Calculations on S-for-Al substitution at the coincidence-site-lattice interface of IrAl(110) with O-terminated α-quartz SiO₂(0001) (area per solute 1.27 nm², supercell with 10:6 surface cells, rotation angle 0°, in-plane strains in SiO₂ of 1.4% and -0.6%) with RPBE (remark: the same calculation in r2SCAN missed its lab check; an idealized interface, with no sites tried inside the SiO2; the partner has distorted; the conductor would break within itself first; the fracture surfaces are metastable; the bare oxygen-rich face may have a lower form) yield a Rice-Wang strengthening energy per solute atom (positive = strengthening, negative = embrittling), solute remaining on the IrAl surface of -2.94 eV.